Simulation summary

tetragonal Ti₂Ba₃Se₆ in I4/mmm
functional: DFT (LDA)
remark: doubtful
density of states within about 0.4 eV of the Fermi energy: 0.736 states/eV per atom
largest local spin magnetic moment μ_spin: 0.000 μ_B

tetragonal AlGa₄P₅ in I4̄
functional: HISS
aggregate shear-wave velocity V_S: 4.008 km/s
Debye temperature Θ_D from the average sound velocity: 486.7 K

Ca2SbBr in R-3m
functional: PBE0
calculated smallest direct gap: 2.169 eV

rhombohedral GaIn₄P₃As₂ in R3m
functional: GFN1-xTB (tight binding)
remark: without LO-TO splitting
highest Γ-point phonon frequency: 360 1/cm

trigonal HfSeTe in P3m1, under biaxial strain of +3% in the (0001) plane, other dimensions fixed
functional: r2SCAN+rVV10
total energy per atom referenced to zero strain: 18.11 meV per atom
⟨σ_∥⟩ (tension positive): 3.340 GPa

orthorhombic ZnInScSe₃ in Cmcm, ε_biax = +1% in the (010) plane
functional: DFT (r2SCAN)
remark: without LO-TO splitting
highest Γ-point phonon frequency: 259 1/cm

tetragonal NiRh₄ in I4/m, at p = 5 GPa
functional: LDA (VWN)
density of states within about 0.2 eV of the Fermi energy: 1.477 states/eV per atom

rhombohedral ZnHgMg₂S₄ in R3m
functional: DFT (PBEsol)
remark: doubtful
one-third of the trace of the high-frequency dielectric tensor: 5.761
long-wavelength index of refraction (isotropic average): 2.400